At the PET-MAD-S 1.6 (machine-learned potential) level, Pt₂CuAl₃ [P4/mmm] shows a highest Γ-point phonon frequency of the simulation cell of 357.8 1/cm.
According to DFT-PBEsol, KMnO₂ [P2/c] has a highest Γ-point phonon frequency of the simulation cell of 610.9 1/cm and a maximum spin magnetic moment on a single atom of 3.173 μ_B.